First-principles data

[r2SCAN] NaZnAs (P4/nmm), neutral As_Na, supercell size: 24 atoms, reference: pure elements: E_f = 2.61 eV
[r²SCAN+D3(BJ)] Sn2GeSe6 (P-31m), neutral V_Se, supercell size: 27 atoms, reference: pure elements (remark: doubtful): E_f = 1.31 eV
[r2SCAN] aluminum antimonide, neutral Al_Sb in a sheet, 36-atom supercell, Al-rich conditions (remark: doubtful: it includes the strain energy of another functional's geometry): E_f = 0.43 eV
[PBE] GeSi5N8 (Pm), neutral V_N (site 6 of 8), supercell size: 28 atoms, reference: pure elements: E_f = 5.36 eV
[r2SCAN] SnGe4Se2Te3 (Cm), neutral Te vacancy (site 1 of 3), 30-atom cell, from the pure elements: E_f = 2.35 eV
[r2SCAN] B20 ruthenium monosilicide, neutral V_Ru, 32-atom supercell, Si-rich conditions (remark: doubtful: it includes the strain energy of another functional's geometry): E_f = 0.28 eV
[PBEsol] RuCuAl4 (P4/mmm), neutral Ru_Al, supercell size: 24 atoms, reference: pure elements: E_f = 0.82 eV
[PBEsol] Ti2CdPb (I4/mmm), neutral Cd_i, supercell size: 32 atoms, reference: pure elements (remark: doubtful: it includes the strain energy of another functional's geometry): E_f = 3.02 eV
[PET-OMat-S (machine-learned potential)] TaMnB4 (R3m), neutral B vacancy (site 2 of 4), under +1% of biaxial strain in the (0001) plane, 24-atom cell, from the pure elements: E_f = 2.37 eV
[PBE+D3] Ga4Se3S (P3m1), neutral V_S, supercell size: 32 atoms, reference: pure elements (remark: doubtful: it includes the strain energy of another functional's geometry): E_f = 3.35 eV
[PBEsol] zinc-blende gallium arsenide (F-43m), neutral Cu_i, 32-atom supercell, Ga-rich conditions (remark: doubtful): E_f = 1.92 eV
[PBE] In2Al2N3P (Cm), neutral Al_P, supercell size: 32 atoms, reference: pure elements (remark: doubtful: it includes the strain energy of another functional's geometry): E_f = 4.01 eV